With DFT-r2SCAN, we obtain for Ca3ZnO4 [Pm, no. 6] a Ca-site bond length averaged over the 4 nearest neighbours of 2.287 Å.
Calculations on Ca2Ge2PAs3 [C2, no. 5] with DFT-PBEsol yield a Ca-site bond length averaged over the 4 nearest neighbours of 2.929 Å.
With DFT-HSE06, we obtain for CaMoO4 [P2_1/c, no. 14] a Ca-site bond length averaged over the 4 nearest neighbours of 2.223 Å.
Calculations on Au2CaSnS3Te [Cm] with DFT-r2SCAN yield a Ca-site bond length averaged over the 4 nearest neighbours of 2.894 Å.